Calculations on a V_O⁰ center (site 5 of 8) in CdZn₃O₄ in Cm (32-atom simulation cell) with PBE yield a mean outward shift of the defect site's first shell of neighbours of -0.145 Å and a largest shift of a host atom of 0.276 Å. Calculations on the Pd₂GeSi(0 1 0) surface in P2₁/m (5.2-Å-thick slab) with PBEsol yield a surface energy of 1.4 J/m². With HSE06@PBE, we obtain for a 2D sheet of WMoO₆ in Pmc2₁ (2 ML) (remark: doubtful) an electron affinity of 7.7 eV. Calculations on the Ga₄AlSb₅(1 0 0) surface in Imm2 (4.4-Å-thick slab) with PBE yield a surface energy of 0.4 J/m².